First-principles data

| Formula | Theory | Nearest-neighbour N_ads–Ru_surf distance [Å] | C–H bond length in the adsorbate [Å] | C–N bond length in the adsorbate [Å] |
|---|---|---|---|---|
| adsorbed CH$_3$N on Ru(10$\bar{1}$5) | rev-vdW-DF2 | 2.03 | 1.10 | 1.45 |